DFT results

At the optB88-vdW//rev-vdW-DF2 level, HCHO adsorbed on Ru(0001) with an Cl precoverage of 5.9 nm⁻² (1.02 nm² cell) (remark: the same calculation in rev-vdW-DF2 missed its lab check on clean surfaces) shows a binding energy to the surface (negative if bound) of -0.91 eV and a shift in adsorption energy vs. the clean surface (positive if weaker) of 0.45 eV.

At the ωB97X-D3(BJ) level, the gas-phase reaction of MoI₄ with CH₃OH giving the oxidative-addition product MoH(CH₃O)I₄ shows an entropy of reaction at 298 K and 1 bar of -152.4 J/(mol K) and a reaction zero-point energy change ΔE_ZPE of -5.0 kJ/mol.

At the r²SCAN with HSE06 band edges level, interstitial Cu in rhombohedral LaAlO3 (R-3c) (remark: a further charge may be stable; a lower state may be missing) shows a highest thermodynamically stable charge state of 3 e and a lower end of the stable charge-state range of 0.00 e.

According to PBEsol ΔSCF on r²SCAN+rVV10 geometries, a surface Zr atom (bonded to 7 O and H; 1.2 Å below the adsorbate-free surface's top heavy atom) beside intact adsorbed SiH2(NEt2)2 on surface-hydroxylated m-ZrO₂(1̄11) (4.5 OH_br/nm²) (coverage 0.75 per nm²) (remark: its lab check passed, but had no case like this; a bond of the surface opens; less sure for a transition metal in a compound) has a ΔEB(Zr 3d5/2) relative to the substrate line of 0.21 eV.

At the RPBE level, substitutional Ge at the Rh site of the Σ5 (310)[001] symmetric tilt grain boundary in CsCl-type RhAl (one solute atom per 0.84 nm²) (remark: not checked against measurements) shows a min E_seg vs. substitutional solute in bulk RhAl (E_seg < 0: segregation favored) of -1.93 eV.

At the RPBE + harmonic transition-state theory on rescaled rev-vdW-DF2 geometries and vibrations level, S migration at Pd(111) (toward the bulk) (1.7 S atoms/nm², from its most stable site on the surface to that up to 2.15 Å deep) (remark: not checked against measurements) shows a log₁₀ rate constant (s⁻¹) at 200 °C of -2.9, a log₁₀ rate constant (s⁻¹) at 300 °C of -0.2 and a log₁₀ rate constant (s⁻¹) at 400 °C of 1.7.

At the optB86b-vdW on r²SCAN geometries level, In impurity in vanadium mononitride (VN) (No. 187) (rich limits set by the pure elements or spontaneous vacancies, ignoring other compounds) (remark: not checked against measurements; a structure wasn't relaxed in its final electronic state) shows an activation energy for interstitial diffusion at equilibrium under V-rich conditions, referenced to the most stable site of 10.59 eV and an activation energy for interstitial diffusion at equilibrium under N-rich conditions, referenced to the most stable site of 13.33 eV.

According to B2GP-PLYP-D3(BJ)//ωB97X-D3(BJ), gaseous BCl2(hmds) (name: (bis(trimethylsilyl)amino)dichloroborane) (remark: not checked against measurements; the ion is at best metastable; a dipole-bound anion wouldn't show in this basis) has an adiabatic electron affinity (EA_a) of -0.01 eV.